Calculated properties

With rev-vdW-DF2, we obtain for moschelite (HgI) (space group I4/mmm) (+0.75% uniaxial strain along [100]) an E(ε) − E(0) of 0.008 meV atom⁻¹ and a uniaxial stress (tension positive) of -0.021 GPa. Calculations on tetragonal CsPbBr₂Cl (space group P4/mmm) (+1.6% biaxial strain in the (100) plane, other dimensions held) with PBEsol yield a harmonic mean of the directional hole effective masses of 0.165 mₑ, an E(ε) − E(0) of 3.383 meV atom⁻¹ and an average in-plane stress (σ_xx + σ_yy)/2 (tensile > 0) of 0.893 GPa.